GaAl2As3 [P3m1], +3.6% biaxial strain in the (0001) plane, other dimensions held
functional: r2SCAN+D3(BJ)
theoretical band gap: 1.00 eV

SnPt2S4Se2 [P3m1]
functional: HSE06+D3
theoretical band gap: 1.24 eV

IrNi5Cu4 [P4/mmm]
functional: r²SCAN
theoretical band gap: 0.00 eV

TiRhCu2 [I4/mmm], -3% uniaxial strain along [100]
functional: PBEsol+DMFT
theoretical band gap: 0.00 eV

Sc8BiSbTe6 [Fmm2], -1% uniaxial strain along [010]
functional: HSE06
theoretical band gap: 0.00 eV

Co3Ni4 [I4/mmm], +2.4% uniaxial strain along [001]
functional: r2SCAN-L
theoretical band gap: 0.00 eV

Y3TiO6 [R3]
functional: LDA
theoretical band gap: 0.00 eV

CoVO4 [Cmmm], -2% biaxial strain in the (100) plane
functional: PBEsol
theoretical band gap: 0.00 eV

Ta2Sn2S7Se [P3m1], at 2 GPa
functional: HSE06+D3(BJ)
theoretical band gap: 0.00 eV

Sr3In2O5Se [P4/mmm]
functional: LDA
theoretical band gap: 0.81 eV

TiRuNiSi3 [R3m], on the lattice of WRuNiSi3
functional: HSE06
theoretical band gap: 0.00 eV

TaMoNiAl [F-43m], -0.75% uniaxial strain along [001]
functional: HSE06
theoretical band gap: 0.00 eV

CdGa4P4Se [R3m]
functional: r²SCAN
theoretical band gap: 1.67 eV

ScNiO3 [Pnma], spins ferromagnetic
functional: PBEsol
theoretical band gap: 0.00 eV

TiWPt2Al4 [Pmm2], -2% biaxial strain in the (001) plane
functional: r²SCAN
theoretical band gap: 0.00 eV

Ti2RuNiP2 [I-42d]
functional: HSE06
theoretical band gap: 1.01 eV

COTe [R3m], +2% uniaxial strain along [11-20]
functional: HSE06+D3
theoretical band gap: 4.00 eV

Kr [Fm-3m], at 8 GPa
functional: rSCAN
theoretical band gap: 8.59 eV
experimental value: Kr (solid) at ambient pressure: band gap 11.6 eV (direct)

SbSe2 [C2/m], started as C2
functional: SCAN0
theoretical band gap: 1.89 eV

Sn2GeCdSe4 [Pm]
functional: r2SCAN0
theoretical band gap: 0.23 eV

Co6ZnGe [P4/mmm], no spin
functional: HSE06
theoretical band gap: 0.00 eV

InYAl2N4 [P3m1], +3% biaxial strain in the (0001) plane
functional: GW (G₀W₀@PBEsol)
theoretical band gap: 2.20 eV

TiMoS2Te2 [P-6m2]
functional: HSE06
theoretical band gap: 0.00 eV

ScU3Cu8Si8 [I4mm]
functional: HSE12s
theoretical band gap: 0.00 eV

Nb2MoRu4Ag [P4/mmm], -3% biaxial strain in the (001) plane
functional: optB88-vdW
theoretical band gap: 0.00 eV

ScBN2 [P3m1]
functional: r²SCAN
theoretical band gap: 2.54 eV

Pt6Mn5Fe [C2/m]
functional: HSEsol
remark: not the ground state
theoretical band gap: 0.00 eV

BeTl2GeTe4 [I-42m], I-42m order with 33% unlike pairs
functional: r²SCAN
theoretical band gap: 0.00 eV

La4Al3InO12 [P-1]
functional: HSE06
theoretical band gap: 5.80 eV

Sn2SeTe, 2D sheet, +2.4% biaxial strain in its plane
functional: HSE06
theoretical band gap: 1.12 eV

AlBN2 [R3m]
functional: WC
theoretical band gap: 3.10 eV

lead metasilicate [Pmmn]
functional: HSE06
theoretical band gap: 4.52 eV